DFT results

LaAlSi2 (P-3m1, no. 164)
functional: DFT-r2SCAN
K0: 79 GPa

Ce2NdNi9 (R-3m)
functional: DFT-r2SCAN
K0: 145 GPa

LaNi4Sb3O12 (P1, no. 1)
functional: DFT-r2SCAN
K0: 125 GPa

CuCdVO4 (Cmcm, no. 63)
functional: r²SCAN+rVV10
K0: 123 GPa

Ca2Ni3O8 (C2/m, no. 12)
functional: r²SCAN+U+rVV10
K0: 151 GPa

Gd3Pt4Zn4 (Immm)
functional: DFT-r2SCAN
K0: 116 GPa

Sc6CN2 (C2/m, no. 12)
functional: DFT-r2SCAN
K0: 101 GPa

β-bismuth orthoniobate
functional: DFT-r2SCAN
K0: 88 GPa

Pt6ZnIn (Fm-3m, no. 225)
functional: DFT-r2SCAN
K0: 226 GPa

defect chalcopyrite zinc aluminum telluride
functional: r²SCAN+rVV10
K0: 37 GPa

Li2BaBi2 (P4/nmm)
functional: r²SCAN+rVV10
K0: 33 GPa

ScNiZn (Cmcm)
functional: r²SCAN+rVV10
K0: 119 GPa